First-principles data

1. Hf4C2AsTe (P-6m2), (11-20) surface, 6.9 Å film: r²SCAN E_vac − E_F 4.0 eV
2. Mn2VNb (P4/mmm), (110) face, 4.1-Å-thick slab: r²SCAN (remark: doubtful) E_vac − E_F 4.4 eV
3. ZrVSnSe6 (Cm), sheet, 2 layers: LDA E_vac − E_F 5.7 eV
4. Co4Fe3, thin (001)-oriented layer, ~10 Å thick ({100} of the parent cubic lattice), outermost Co replaced by Ni: GGA-PBEsol E_vac − E_F 4.7 eV
5. Mg2Sc6N (Fm-3m), (111) surface, 10.4 Å film: HISS E_vac − E_F 4.1 eV
6. Al4CuNi4Pt (Amm2), (010) face, 3.8-Å-thick slab: r²SCAN E_vac − E_F 4.7 eV
7. RuB, (11-20) film, about 7 Å thick: MS1 E_vac − E_F 4.2 eV
8. Ti4GeC2Bi (P-6m2), (11-20) face, 4.7-Å-thick slab: GGA-PBEsol E_vac − E_F 3.8 eV